Simulation summary

When Neᵢ in hexagonal Ta₃SiC₂ (space group P6₃/mmc) is calculated with r2SCAN, the relaxation volume of one Ne interstitial is 11.2 Å3 and the net cell magnetic moment change ΔM for one added Ne atom is 0.00 μ_B.
When interstitial Ne in Mo3Si4 (space group I4/mmm) is calculated with r2SCAN, the relaxation volume of one Ne interstitial is 20.9 Å3 and the net cell magnetic moment change ΔM for one added Ne atom is 0.00 μ_B.
When Neᵢ in orthorhombic Pt₃Si₂ (space group Cmcm) is calculated with r2SCAN, the relaxation volume of one Ne interstitial is 18.7 Å3 and the net cell magnetic moment change ΔM for one added Ne atom is 0.00 μ_B.
When Neᵢ in orthorhombic Co₇Ge (space group Pmm2) is calculated with r2SCAN, the relaxation volume of one Ne interstitial is 21.5 Å3 and the net cell magnetic moment change ΔM for one added Ne atom is 1.49 μ_B.
We ran r2SCAN on interstitial Ne in Pt7Au (space group Fm-3m) and found that its relaxation volume of one Ne interstitial is 25.4 Å3 and its net cell magnetic moment change ΔM for one added Ne atom is 0.00 μ_B.